{"compound": "GeV2MoO10", "space_group": "P-1, #2", "method": "r2SCAN+U", "capacity on filling it with Li [mAh/g]": 61}
{"compound": "K2BaV2(PO4)4", "space_group": "P-1", "system": "element: Li", "method": "derived from the filling of voids (a learned potential's choice of filling)", "capacity on filling it with Li [mAh/g]": 75}